With r²SCAN+rVV10, we obtain for Sr2PtGa [R3m, no. 160] a Drude plasma frequency of 4.15 eV, a square root of the mean-square Fermi velocity of 5.12 ×10⁵ m/s, a figure of merit ρ_0λ of 15.7 ×10⁻¹⁶ Ω m², a lowest free-carrier plasma energy of 3.54 eV, an ω_p,max of 4.43 eV and a resistivity scaling figure of merit ρλ for the best axis of 14.4 ×10⁻¹⁶ Ω m².